r²SCAN with HSE06 band edges run on Ra2B5O9I (space group No. 34), I(O), growth environment most conducive to this defect, lattice site 4c (0.06, 0.28, 0.42) finished: midgap formation energy = 2.68 eV
r²SCAN run on ilmenite AgSbO3 (space group R-3), (0001) surface, ending in Ag over 3 O, from the bulk band edges finished: valence band maximum below the vacuum level = 5.52 eV